Calculated properties

With PBE, we obtain for Si5Ge2CSn2 (Imm2) (remark: doubtful: it includes the strain energy of another functional's geometry) an enthalpy of mixing ΔH_mix from the Imm2 end members Si5Ge3Sn2 and Si5C3Sn2 of 1.835 meV/atom.